Relaxed structures from a DFT study of an ordered monolayer of the phosphonic acid C8H19O3P (R-PO(OH)2 → RPO3H* + H*, R = octyl, H* on a surface anion) on bare MgO(100)

They can include metastable forms, forms that only their symmetry keeps from distorting, and reference structures, such as a clean host or a free molecule. Many lattices were held, and may come from another functional. Learned potentials proposed many of the starting structures, and made any amorphous part.

A slab (16 C, 38 H, 15 Mg, 21 O and 2 P atoms), relaxed in rev-vdW-DF2 with the first 10 atoms held:
92
Lattice="-5.9328 2.9664 0 -2.9664 -5.9328 0 0 0 36" pbc="T T F"
O -4.468 -4.457 1
Mg -5.951 -2.973 1.04
Mg -2.985 -2.973 1.04
O -7.435 -1.491 1
O -4.468 -1.491 1
O -1.502 -1.491 1
Mg -5.951 -0.007 1.04
Mg -2.985 -0.007 1.04
Mg -0.018 -0.007 1.04
O -4.468 1.476 1
Mg -4.426 -4.487 3.147
Mg -7.47 -1.519 3.142
O -0.014 -0.001 3.061
Mg -4.482 1.507 3.061
O -5.942 -2.976 3.176
O -2.981 -2.976 3.208
Mg -4.493 -1.494 3.151
Mg -1.454 -1.463 3.202
O -5.983 -0.019 3.191
O -2.977 0.002 3.177
O -4.448 1.512 5.074
O -4.518 -1.467 5.236
Mg -3.016 -0.064 5.236
H -5.209 2.114 5.237
O -4.529 -4.363 5.341
Mg -3.029 -2.871 5.33
Mg -5.941 -2.92 5.386
O -1.54 -1.503 5.386
O -7.411 -1.43 5.379
Mg -5.916 0.028 5.381
H -7.892 -1.879 6.109
H -4.205 -4.734 6.202
O -3.113 0.005 7.337
O -6.496 -3.433 7.425
Mg -1.398 -1.17 7.361
O -5.54 0.796 7.415
O -3.398 -5.272 7.739
O -2.621 -2.852 7.677
P -4.073 1.099 7.853
H -6.827 -2.374 8.349
P -2.715 -4.134 8.524
O -7.22 -1.637 9.001
H -5.085 -0.854 9.548
C -4.141 1.104 9.651
H -4.515 -3.314 9.87
H -4.906 1.862 9.894
C -3.557 -3.812 10.096
H -3.195 1.492 10.054
C -4.521 -0.245 10.272
H -1.33 0.097 10.359
H -3.605 -0.81 10.521
H -2.935 -3.074 10.637
C -3.742 -5.078 10.949
H -8.683 -2.55 11.159
H -6.316 0.46 11.22
C -5.378 -0.048 11.521
H -6.241 -2.022 11.55
H -5.443 -4.346 12.085
H -4.868 0.647 12.219
C -4.477 -4.849 12.274
C -5.722 -1.34 12.251
H -2.302 -0.927 12.396
H -4.788 -1.852 12.553
H -3.891 -4.15 12.902
C -1.764 -0.213 13.05
H -7.531 -0.601 13.175
H -0.799 -0.697 13.294
C -6.591 -1.101 13.483
H -7.446 -3.085 13.593
H -3.525 0.502 14.082
H -6.078 -0.385 14.157
C -6.922 -2.371 14.261
C -2.575 -0.007 14.332
H -3.438 -1.991 14.417
H -5.983 -2.874 14.56
H -2.03 0.684 15.005
C -2.886 -1.301 15.086
H -2.776 -4.564 15.191
H -1.943 -1.818 15.343
C -7.78 -2.111 15.499
H -5.677 1.824 15.627
H -4.648 -0.564 16.096
H -7.249 -1.403 16.163
C -5.157 2.551 16.274
C -3.703 -1.073 16.359
H -4.566 -3.074 16.488
H -4.247 2.06 16.655
H -3.155 -0.374 17.019
C -4.01 -2.362 17.121
H -5.812 2.762 17.134
H -3.084 -2.863 17.446
H -4.62 -2.166 18.017

A slab (16 C, 38 H, 15 Mg, 21 O and 2 P atoms), relaxed in rev-vdW-DF2 with the first 10 atoms held:
92
Lattice="-5.9328 2.9664 0 -2.9664 -5.9328 0 0 0 36" pbc="T T F"
O -4.468 -4.457 1
Mg -5.951 -2.973 1.04
Mg -2.985 -2.973 1.04
O -7.435 -1.491 1
O -4.468 -1.491 1
O -1.502 -1.491 1
Mg -5.951 -0.007 1.04
Mg -2.985 -0.007 1.04
Mg -0.018 -0.007 1.04
O -4.468 1.476 1
Mg -4.504 -4.418 3.116
O -5.943 -2.972 3.05
Mg -7.393 -1.547 3.128
Mg -4.513 -1.518 3.127
Mg -1.495 -1.479 3.129
O -2.975 -2.983 3.153
O -5.944 -0.018 3.192
O -3.003 -0.008 3.202
O -0.028 0.013 3.2
Mg -4.427 1.518 3.228
O -4.364 -4.42 5.243
Mg -2.921 -2.931 5.187
O -1.534 -1.498 5.2
O -4.366 -1.501 5.322
O -7.486 -1.446 5.284
Mg -2.955 0.003 5.33
Mg -5.987 0.059 5.297
Mg -0.067 -0.086 5.351
O -4.518 1.438 5.378
H -5.007 -3.936 5.803
H -7.008 -1.996 5.957
H -4.788 -1.691 6.188
O -5.566 -0.195 7.374
O -2.742 0.381 7.388
Mg -4.43 1.565 7.38
O -0.269 -0.299 7.519
O -6.316 -2.612 7.575
P -6.332 -1.216 8.264
P -1.586 -0.101 8.315
O -7.765 -0.717 8.494
H -1.907 -2.445 8.762
H -4.043 -3.854 9.071
O -2.008 -1.361 9.113
C -4.377 -4.767 9.583
H -4.415 -1.732 9.563
C -5.413 -1.335 9.817
H -4.805 0.752 9.914
H -5.396 -4.58 9.972
H -8.396 -2.484 10.335
H -5.915 -2.086 10.455
C -5.251 -0.016 10.581
C -3.431 -5.104 10.74
H -6.236 0.387 10.876
H -2.799 -3.063 10.999
H -0.881 -0.009 11.331
H -3.371 -0.593 11.468
C -3.2 -3.88 11.627
C -4.343 -0.183 11.801
H -6.656 -4.054 11.916
H -4.176 -3.52 12.009
H -7.223 -1.536 12.442
H -4.782 -0.948 12.472
C -4.117 1.107 12.587
C -2.258 -4.108 12.808
H -1.583 -2.059 12.933
H -5.089 1.512 12.928
H -2.222 0.505 13.435
H -2.67 -4.891 13.474
C -2.017 -2.825 13.607
C -3.19 0.911 13.788
H -5.484 -2.969 13.935
H -2.992 -2.414 13.933
H -6.072 -0.455 14.508
H -3.617 0.133 14.451
C -5.907 -3.75 14.598
C -7.044 -0.03 14.825
H -6.358 2.016 14.884
H -6.872 -3.346 14.96
H -4.003 -4.359 15.42
H -7.488 -0.776 15.515
C -0.873 -1.687 15.578
C -4.968 -3.963 15.787
H -1.847 -1.261 15.88
H -4.302 -1.892 15.964
H -2.42 1.186 16.445
H -4.926 0.714 16.536
C -4.729 -2.689 16.596
C -5.912 1.125 16.808
H -5.672 -2.303 17.017
H -5.746 2.091 17.311
H -4.032 -2.861 17.432
H -6.365 0.437 17.542

A slab (16 C, 38 H, 15 Mg, 21 O and 2 P atoms), relaxed in rev-vdW-DF2 with the first 10 atoms held:
92
Lattice="-8.8991 5.9328 0 -2.9664 -2.9664 0 0 0 36" pbc="T T F"
O -4.468 -1.491 1
O -1.502 -1.491 1
Mg -5.951 -0.007 1.04
Mg -2.985 -0.007 1.04
Mg -0.018 -0.007 1.04
O -7.435 1.476 1
O -4.468 1.476 1
Mg -8.917 2.96 1.04
Mg -5.951 2.96 1.04
O -7.435 4.442 1
Mg -4.475 -1.489 3.149
Mg -1.506 -1.481 3.112
O -5.95 -0.012 3.1
O -2.959 -0.039 3.144
Mg -4.475 1.48 3.13
O -5.982 2.983 3.14
Mg -7.423 4.444 3.124
Mg -7.423 1.46 3.151
O -8.938 2.993 3.204
O -8.898 5.91 3.218
O -4.511 -1.47 5.183
Mg -5.95 -0.015 5.233
O -7.423 1.433 5.188
O -4.469 1.47 5.194
Mg -3.082 0.08 5.33
Mg -8.807 2.882 5.304
O -7.501 4.562 5.329
Mg -3.103 -2.847 5.449
O -1.494 -1.475 5.439
Mg -5.843 2.833 5.416
H -7.223 4.364 6.271
H -10.316 4.368 6.427
O -3.07 -0.123 7.347
O -8.931 3.047 7.303
O -6.397 3.134 7.338
O -3.211 -2.608 7.613
H -2.756 1.094 7.896
P -3.669 -1.253 8.193
O -5.229 -1.004 8.233
P -7.674 3.077 8.184
H -8.209 5.142 8.564
H -7.475 0.821 8.819
O -7.79 4.393 9.088
C -7.556 1.759 9.394
H -1.077 -0.839 9.805
H -5.436 1.874 9.845
C -3.225 -1.052 9.937
H -8.525 1.734 9.918
H -10.505 3.451 10.098
H -3.437 0.013 10.158
C -1.812 -1.433 10.364
C -6.397 1.895 10.39
H -3.975 -1.63 10.507
H -6.344 -0.197 10.924
H -6.456 2.873 10.9
C -6.425 0.78 11.437
H -8.32 4.59 11.726
C -1.581 -1.262 11.867
H -7.414 0.782 11.935
H -4.339 0.865 12.017
H -1.659 -0.191 12.143
H -9.083 3.038 12.076
C -9.127 4.119 12.319
H -2.39 -1.776 12.423
C -5.333 0.893 12.501
H -5.401 1.881 12.993
H -5.395 -1.194 13.064
C -5.412 -0.205 13.561
H -6.708 4.105 13.667
C -8.857 4.316 13.809
H -8.852 5.4 14.042
H -3.321 -0.272 14.102
H -6.395 -0.146 14.068
H -7.557 2.606 14.065
C -7.54 3.695 14.273
H -9.692 3.884 14.395
C -4.298 -0.153 14.606
H -4.276 0.848 15.074
H -1.55 0.756 15.214
H -8.05 0.699 15.615
C -4.44 -1.219 15.692
C -7.245 3.924 15.756
H -10.185 2.046 15.955
H -5.961 2.189 16.079
H -2.327 -1.411 16.207
H -5.399 -1.067 16.223
C -5.932 3.284 16.208
H -8.081 3.526 16.36
C -3.296 -1.237 16.705
H -3.22 -0.279 17.246
H -5.719 3.492 17.269
H -3.436 -2.036 17.451

A slab (8 C, 19 H, 9 Mg, 12 O and 1 P atoms), relaxed in rev-vdW-DF2 with the first 6 atoms held:
49
Lattice="-5.9328 2.9664 0 -2.9664 -2.9664 0 0 0 36" pbc="T T F"
O -4.468 -1.491 1
O -1.502 -1.491 1
Mg -5.951 -0.007 1.04
Mg -2.985 -0.007 1.04
Mg -0.018 -0.007 1.04
O -4.468 1.476 1
Mg -4.472 -1.48 3.093
O -0.037 0.015 3.147
Mg -1.502 -1.487 3.154
O -5.937 -0.025 3.151
O -2.977 -0.007 3.175
Mg -4.457 1.462 3.158
O -1.514 -1.469 5.229
O -4.466 1.454 5.2
Mg -5.878 2.891 5.244
O -4.39 -1.529 5.407
Mg -2.964 -0.006 5.396
Mg -6.034 0.067 5.357
H -4.527 -1.376 6.38
O -5.877 -0.287 7.364
O -2.976 0.162 7.447
H -5.399 0.851 8.081
P -3.323 1.441 8.205
O -4.852 1.602 8.559
H -3.375 -1.439 9.236
H -1.05 -0.085 9.537
C -5.479 -1.476 9.818
C -4.046 -2.01 9.901
H -5.538 -0.432 10.174
H -3.167 0.902 10.487
H -7.356 1.015 10.932
H -5.077 2.38 11.21
C -3.549 -1.949 11.348
C -8.077 0.461 11.564
H -3.584 -0.9 11.706
H -1.291 0.464 11.995
H -5.507 0.501 12.684
H -6.215 -1.092 12.971
C -7.646 0.531 13.03
C -6.254 -0.036 13.303
H -1.749 -1.382 13.372
H -8.385 -0.01 13.651
H -3.687 -0.028 14.457
H -4.428 -1.613 14.762
C -5.845 0.047 14.774
C -4.463 -0.547 15.044
H -5.867 1.105 15.098
H -6.602 -0.475 15.389
H -4.186 -0.473 16.107

A slab (8 C, 19 H, 9 Mg, 12 O and 1 P atoms), relaxed in rev-vdW-DF2 with the first 6 atoms held:
49
Lattice="-5.9328 2.9664 0 -2.9664 -2.9664 0 0 0 36" pbc="T T F"
O -4.468 -1.491 1
O -1.502 -1.491 1
Mg -5.951 -0.007 1.04
Mg -2.985 -0.007 1.04
Mg -0.018 -0.007 1.04
O -4.468 1.476 1
Mg -1.503 -1.482 3.094
O -5.969 0.015 3.15
O -2.971 -0.025 3.15
Mg -4.456 -1.505 3.155
O -0.011 -0.008 3.173
Mg -4.472 1.484 3.155
O -4.462 -1.516 5.191
O -4.482 1.5 5.231
Mg -5.874 -0.076 5.256
Mg -3.066 0.067 5.325
O -7.354 1.434 5.422
Mg -5.93 2.961 5.422
H -1.573 -1.366 6.391
O -2.921 -0.266 7.32
O -3.004 -2.775 7.501
H -2.489 0.901 7.97
P -3.392 -1.465 8.181
O -4.939 -1.27 8.413
H -1.599 -1.082 9.721
C -2.677 -1.294 9.839
H -3.416 0.732 10.036
H -2.758 -2.277 10.34
C -3.407 -0.197 10.631
H -4.464 -0.489 10.743
H -6.43 -0.772 11.9
H -1.754 0.365 11.94
C -2.835 0.136 12.011
H -4.67 1.113 12.593
C -3.585 1.338 12.593
H -2.923 -0.736 12.688
H -6.741 0.872 13.744
C -6.14 -1.191 13.996
H -5.054 -0.973 14.019
H -8.006 -0.173 14.394
C -6.921 0.042 14.456
H -3.333 0.945 14.71
H -1.256 -0.375 15.577
C -6.583 0.516 15.869
H -5.498 0.724 15.933
H -2.525 -1.408 16.267
C -1.441 -1.207 16.276
H -6.779 -0.304 16.586
H -1.172 -0.862 17.287

A slab (8 C, 19 H, 9 Mg, 12 O and 1 P atoms), relaxed in rev-vdW-DF2 with the first 6 atoms held:
49
Lattice="-5.9328 2.9664 0 -2.9664 -2.9664 0 0 0 36" pbc="T T F"
O -4.468 -1.491 1
O -1.502 -1.491 1
Mg -5.951 -0.007 1.04
Mg -2.985 -0.007 1.04
Mg -0.018 -0.007 1.04
O -4.468 1.476 1
Mg -4.461 -1.499 3.092
O -5.929 -0.028 3.147
Mg -1.508 -1.475 3.158
O -2.99 -0.006 3.175
O -0.03 0.013 3.151
Mg -4.465 1.475 3.154
O -1.495 -1.462 5.198
Mg -6.018 0.066 5.245
O -4.45 1.46 5.229
O -4.536 -1.444 5.412
Mg -2.999 -0.003 5.394
Mg -5.861 2.893 5.358
H -4.408 -1.61 6.385
O -3.032 -2.665 7.367
O -2.948 -0.147 7.448
H -6.461 2.12 8.081
P -2.604 -1.43 8.201
O -7.006 1.36 8.544
H -5.51 -1.48 9.284
H -4.841 0.128 9.548
C -3.394 -1.463 9.825
C -4.818 -0.908 9.927
H -3.343 -2.506 10.188
H -2.723 -0.88 10.481
H -4.454 2.072 11.014
H -6.692 0.695 11.258
C -5.287 -0.941 11.384
C -6.674 -0.349 11.624
H -2.302 0.98 11.753
H -4.552 -0.397 12.01
H -0.318 -0.292 12.798
H -2.516 -1.686 13.044
C -7.075 -0.391 13.099
C -8.44 0.228 13.392
H -4.102 1.524 13.451
H -6.304 0.13 13.699
H -2.079 0.331 14.582
C -2.888 -2.783 14.873
H -4.246 -1.076 14.872
C -4.245 -2.141 15.157
H -5.859 2.097 15.213
H -8.036 0.69 15.465
H -1.546 0.764 16.224

A slab (16 C, 38 H, 21 Mg, 27 O and 2 P atoms), relaxed in rev-vdW-DF2 with the first 14 atoms held:
104
Lattice="-8.8991 2.9664 0 -2.9664 -5.9328 0 0 0 36" pbc="T T F"
O -4.468 -4.457 1
Mg -8.917 -2.973 1.04
Mg -5.951 -2.973 1.04
Mg -2.985 -2.973 1.04
O -10.401 -1.491 1
O -7.435 -1.491 1
O -4.468 -1.491 1
O -1.502 -1.491 1
Mg -8.917 -0.007 1.04
Mg -5.951 -0.007 1.04
Mg -2.985 -0.007 1.04
Mg -0.018 -0.007 1.04
O -7.435 1.476 1
O -4.468 1.476 1
Mg -10.429 -1.483 3.086
Mg -7.423 -1.489 3.08
Mg -4.461 -1.51 3.148
O -5.976 -0.008 3.128
O -2.984 -0.002 3.118
Mg -4.437 1.478 3.134
Mg -4.447 -4.461 3.184
O -5.974 -2.954 3.159
O -2.968 -2.997 3.16
O -8.916 -2.926 3.179
Mg -1.512 -1.489 3.176
O -8.922 -0.053 3.206
Mg -7.456 1.482 3.152
O -8.889 2.963 3.162
O -4.448 -4.491 5.248
Mg -8.913 -3.098 5.228
O -1.555 -1.511 5.235
O -4.503 -1.432 5.19
Mg -5.875 0.032 5.206
Mg -2.986 -0.006 5.238
O -7.384 1.459 5.205
O -4.457 1.481 5.236
Mg -5.886 -3.041 5.413
O -7.463 -1.511 5.449
Mg -8.915 0.127 5.358
Mg -3.091 -2.88 5.461
Mg -0.102 -0.07 5.504
O -10.36 -1.552 5.574
H -7.431 -1.445 6.437
H -10.332 -1.419 6.554
O -5.877 -2.751 7.417
O -8.727 -0.004 7.36
O -3.296 -2.914 7.528
O -8.884 2.573 7.558
H -4.035 -5.3 8.22
P -4.659 -3.165 8.231
P -8.949 1.203 8.278
H -2.182 -2.307 8.417
O -4.759 -4.706 8.613
O -1.443 -1.911 9.014
H -5.149 -0.335 9.05
H -6.77 1.436 9.22
H -3.446 -0.573 9.468
C -7.755 1.151 9.63
C -4.698 -2.318 9.821
C -4.474 -0.802 9.791
H -11.05 -1.97 9.924
H -7.691 0.081 9.9
H -5.689 -2.553 10.249
H -7.649 -4.063 10.509
H -3.949 -2.802 10.473
C -10.657 -2.471 10.828
H -9.552 -2.406 10.762
C -8.119 1.994 10.862
H -9.207 1.94 11.028
H -6.126 -4.645 11.191
C -4.724 -0.196 11.175
C -4.257 1.251 11.326
H -1.936 -2.688 11.381
H -5.801 -0.267 11.419
H -7.656 1.523 11.748
H -4.206 -0.814 11.935
H -3.357 -4.681 12.067
H -7.47 -2.009 12.072
C -11.148 -1.747 12.085
C -1.703 -3.301 12.27
H -9.496 -0.375 12.322
C -7.608 -4.084 12.68
H -2.011 -0.586 12.84
H -5.743 1.823 12.788
C -7.122 -2.653 12.905
H -6.016 -2.626 12.87
H -10.883 -2.353 12.975
H -3.353 -2.611 13.489
C -2.245 -2.621 13.529
H -4.246 1.203 13.487
C -1.735 -1.193 13.723
H -0.63 -1.202 13.749
H -7.464 0.041 13.661
C -7.604 -2.061 14.231
H -8.71 -2.085 14.255
H -1.981 -3.229 14.418
C -7.116 -0.632 14.464
H -6.015 -0.585 14.476
H -3.372 -0.504 14.993
C -2.269 -0.53 14.992
H -7.267 -2.711 15.06
H -1.909 0.507 15.09
H -7.482 -0.225 15.42
H -1.951 -1.083 15.891

A slab (16 C, 38 H, 21 Mg, 27 O and 2 P atoms), relaxed in rev-vdW-DF2 with the first 14 atoms held:
104
Lattice="-8.8991 2.9664 0 -2.9664 -5.9328 0 0 0 36" pbc="T T F"
O -4.468 -4.457 1
Mg -8.917 -2.973 1.04
Mg -5.951 -2.973 1.04
Mg -2.985 -2.973 1.04
O -10.401 -1.491 1
O -7.435 -1.491 1
O -4.468 -1.491 1
O -1.502 -1.491 1
Mg -8.917 -0.007 1.04
Mg -5.951 -0.007 1.04
Mg -2.985 -0.007 1.04
Mg -0.018 -0.007 1.04
O -7.435 1.476 1
O -4.468 1.476 1
Mg -7.426 -4.438 3.112
O -2.985 -2.973 3.117
Mg -4.449 -1.518 3.144
Mg -1.498 -1.514 3.133
O -3.001 0.012 3.127
Mg -7.441 1.482 3.078
O -8.897 2.944 3.144
Mg -4.46 -4.428 3.157
O -8.929 -3.008 3.205
O -5.968 -2.972 3.165
Mg -10.418 -1.479 3.173
Mg -7.448 -1.509 3.173
O -8.887 -0.006 3.163
O -5.955 0.025 3.173
O -4.437 -1.462 5.245
O -1.452 -1.465 5.163
Mg -5.948 -0.129 5.217
Mg -2.912 -0.087 5.181
Mg -3.065 -5.861 5.258
O -4.506 -4.459 5.252
O -10.455 -1.508 5.252
O -7.426 -1.481 5.258
Mg -9.009 -0.051 5.346
O -4.516 1.366 5.34
Mg -5.836 -2.915 5.413
Mg -8.941 -2.843 5.442
Mg -2.973 -2.948 5.507
O -7.402 1.474 5.481
H -7.234 -4.353 6.289
H -7.491 1.433 6.466
O -6.307 -3.419 7.374
O -8.965 0.245 7.414
O -8.834 -3.158 7.489
O -2.662 -2.461 7.514
O -0.988 -0.509 8.011
P -1.31 -2.114 8.09
H -7.985 -0.768 8.143
P -7.504 -2.925 8.21
H -1.739 0.094 8.189
O -7.327 -1.394 8.607
H -4.185 0.168 8.88
H -10.204 -1.704 9.206
H -5.795 0.46 9.531
C -4.724 0.638 9.728
C -7.409 -3.789 9.789
C -10.159 0.385 9.831
H -2.824 -4.082 9.868
C -10.628 -1.07 10.006
H -6.383 -3.604 10.154
H -9.118 0.51 10.175
H -4.364 -2.082 10.293
H -1.886 -1.886 10.418
H -8.093 -3.299 10.501
H -7.372 2.235 10.677
C -4.307 -0.043 11.034
H -5.842 -1.554 11.104
H -3.206 0.031 11.144
C -4.738 -1.502 11.161
C -10.233 -1.65 11.362
C -10.687 -3.098 11.542
H -9.132 -1.594 11.467
H -8.827 2.789 11.508
H -4.348 -4.209 11.861
H -4.727 0.527 11.887
H -7.287 0.157 12.144
H -10.644 -1.026 12.179
C -4.258 -2.132 12.47
H -3.151 -2.092 12.513
H -5.823 -3.617 12.636
C -4.718 -3.571 12.688
C -7.217 2.204 12.839
H -9.078 -3.661 12.87
H -8.739 0.673 13.011
C -7.634 0.746 13.016
H -4.609 -1.511 13.317
H -1.411 -0.325 13.451
H -7.178 -1.952 13.611
H -10.544 -3.136 13.702
C -4.259 -4.154 14.026
H -3.154 -4.113 14.081
C -7.093 0.116 14.3
H -5.989 0.192 14.301
H -2.871 0.29 14.255
C -1.77 0.344 14.252
H -8.609 -1.435 14.527
C -7.512 -1.344 14.468
H -4.627 -3.507 14.844
H -1.41 -0.061 15.211
H -7.439 0.707 15.168
H -7.088 -1.791 15.382

A slab (16 C, 38 H, 21 Mg, 27 O and 2 P atoms), relaxed in rev-vdW-DF2 with the first 14 atoms held:
104
Lattice="-8.8991 2.9664 0 -2.9664 -5.9328 0 0 0 36" pbc="T T F"
O -4.468 -4.457 1
Mg -8.917 -2.973 1.04
Mg -5.951 -2.973 1.04
Mg -2.985 -2.973 1.04
O -10.401 -1.491 1
O -7.435 -1.491 1
O -4.468 -1.491 1
O -1.502 -1.491 1
Mg -8.917 -0.007 1.04
Mg -5.951 -0.007 1.04
Mg -2.985 -0.007 1.04
Mg -0.018 -0.007 1.04
O -7.435 1.476 1
O -4.468 1.476 1
O -5.979 -2.993 3.147
O -2.984 -2.974 3.119
Mg -7.442 -1.495 3.143
Mg -1.522 -1.497 3.149
O -8.893 0.01 3.144
Mg -7.419 1.475 3.076
Mg -4.478 1.466 3.086
O -8.893 2.942 3.144
Mg -4.463 -4.439 3.155
O -8.925 -3.02 3.192
Mg -10.41 -1.486 3.163
Mg -4.442 -1.486 3.179
O -5.945 0.032 3.205
O -3.003 0.023 3.171
O -7.447 -1.488 5.137
Mg -3.053 -5.853 5.212
Mg -5.888 -2.94 5.218
O -4.458 -1.509 5.246
O -1.423 -1.476 5.192
Mg -9.005 -0.043 5.241
O -4.496 -4.431 5.255
O -10.444 -1.505 5.252
Mg -2.894 -0.091 5.399
Mg -2.974 -2.964 5.501
Mg -8.9 -2.818 5.532
Mg -5.962 -0.178 5.467
O -7.387 1.529 5.573
O -4.494 1.491 5.589
H -7.567 1.372 6.531
H -4.34 1.393 6.563
O -3.099 -0.115 7.409
O -8.908 0.042 7.401
O -6.525 -0.644 7.53
O -2.536 -2.638 7.615
O -8.429 -2.482 7.569
H -9.948 0.08 7.608
P -7.922 -1.114 7.997
P -3.073 -1.352 8.298
H -5.283 -1.232 8.345
O -4.523 -1.649 8.881
H -1.012 -0.995 9.428
H -5.37 -4.789 9.515
H -7.721 1.242 9.633
C -2.069 -0.976 9.756
C -7.983 -0.911 9.791
H -6.246 0.357 10.008
H -9.046 -0.962 10.095
H -7.479 -1.785 10.243
C -7.325 0.403 10.236
C -2.414 0.405 10.335
H -2.196 -1.781 10.503
H -3.45 0.389 10.726
H -3.388 -5.066 11.037
H -4.77 -2.962 11.051
C -4.424 -5.058 11.432
H -10.121 -3.099 11.432
C -7.519 0.723 11.716
H -8.695 -4.016 11.931
C -4.766 -3.648 11.918
H -8.601 0.802 11.944
C -6.818 2.024 12.108
H -5.8 -3.642 12.318
H -7.133 -0.111 12.334
H -1.469 0.166 12.283
H -2.78 -3.105 12.586
H -4.211 -1.024 12.567
C -3.814 -3.108 12.986
H -9.595 -1.388 13.233
C -4.179 -1.696 13.448
C -10.024 -3.485 13.555
H -8.145 2.579 13.722
H -8.206 -2.337 13.782
H -3.8 -3.792 13.857
C -9.295 -2.195 13.929
H -5.207 -1.702 13.862
H -3.601 0.987 14.047
H -2.191 -1.124 14.077
H -6.738 1.636 14.236
C -3.219 -1.116 14.488
C -3.59 0.305 14.914
H -9.017 0.352 15.082
H -3.198 -1.778 15.374
C -9.554 -1.744 15.366
H -4.595 0.332 15.368
H -10.636 -1.558 15.498
H -7.68 -0.667 15.658
C -8.765 -0.491 15.746
H -2.878 0.71 15.651
H -9.298 -2.569 16.056
H -8.972 -0.175 16.78

A slab (16 C, 38 H, 21 Mg, 27 O and 2 P atoms), relaxed in rev-vdW-DF2 with the first 14 atoms held:
104
Lattice="-8.8991 2.9664 0 -2.9664 -5.9328 0 0 0 36" pbc="T T F"
O -4.468 -4.457 1
Mg -8.917 -2.973 1.04
Mg -5.951 -2.973 1.04
Mg -2.985 -2.973 1.04
O -10.401 -1.491 1
O -7.435 -1.491 1
O -4.468 -1.491 1
O -1.502 -1.491 1
Mg -8.917 -0.007 1.04
Mg -5.951 -0.007 1.04
Mg -2.985 -0.007 1.04
Mg -0.018 -0.007 1.04
O -7.435 1.476 1
O -4.468 1.476 1
O -8.881 -2.949 3.139
Mg -7.426 -1.479 3.076
Mg -4.462 -1.472 3.131
Mg -1.507 -1.475 3.098
O -0.04 -0.02 3.126
Mg -7.438 1.464 3.109
Mg -4.469 -4.476 3.163
O -5.947 -2.931 3.199
O -2.98 -2.926 3.204
Mg -10.405 -1.493 3.152
O -5.95 -0.051 3.161
O -8.93 -0.018 3.155
O -2.991 -0.039 3.177
Mg -4.473 1.448 3.181
O -7.485 1.46 5.058
O -4.434 -4.474 5.163
O -7.453 -4.417 5.222
O -10.342 -1.481 5.198
Mg -5.974 -3.08 5.311
Mg -9.013 -3.04 5.273
Mg -8.911 -0.019 5.338
Mg -2.971 -3.129 5.399
Mg -11.784 -2.946 5.371
O -7.402 -1.51 5.529
O -1.584 -1.504 5.551
O -4.433 -1.403 5.554
Mg -2.965 0.139 5.603
Mg -5.969 0.209 5.555
H -4.674 -1.705 6.484
H -1.334 -1.582 6.515
H -7.457 -1.467 6.518
O -5.647 -2.877 7.307
O -8.283 2.666 7.344
O -8.83 0.191 7.366
O -6.371 0.871 7.45
O -2.551 0.49 7.599
O -3.401 -3.906 7.709
H -2.899 -4.805 7.754
P -7.812 1.257 7.858
P -4.996 -4.077 8.019
H -10.054 -2.512 9.37
H -4.861 -1.668 9.385
C -7.872 1.416 9.661
C -5.18 -3.776 9.788
H -8.941 1.538 9.92
H -6.268 -3.829 9.979
C -10.029 -3.299 10.146
H -7.53 0.474 10.125
C -4.622 -2.397 10.181
H -3.518 -2.445 10.229
H -8.965 -3.578 10.256
H -4.711 -4.598 10.356
H -10.068 -0.673 10.878
H -4.847 0.199 10.936
H -11.659 -2.567 11.35
C -10.562 -2.693 11.445
H -6.291 -1.825 11.425
C -5.185 -1.857 11.496
C -9.946 -1.33 11.762
C -4.66 -0.455 11.811
H -8.853 -1.434 11.912
H -3.559 -0.494 11.93
H -10.412 -3.39 12.291
H -4.951 -2.545 12.332
H -1.258 -1.597 12.35
H -7.866 -3.699 12.515
H -2.772 -3.558 12.828
H -6.383 0.24 12.917
C -10.576 -0.656 12.981
C -5.286 0.174 13.056
C -1.133 -2.222 13.257
H -8.94 0.691 13.437
C -4.73 1.561 13.378
H -6.598 -4.436 13.499
H -4.365 -5.42 13.8
H -10.432 -1.291 13.876
H -5.13 -0.493 13.926
H -7.862 -1.669 14.123
H -2.9 -1.49 14.257
C -1.81 -1.532 14.441
H -9.4 -3.661 14.504
C -8.304 -3.745 14.634
C -1.275 -0.123 14.693
H -0.199 -0.144 14.932
C -7.715 -2.372 14.959
H -6.63 -2.443 15.141
H -1.677 -2.151 15.348
H -1.796 0.37 15.529
H -5.185 1.504 15.489
H -8.179 -1.93 15.855
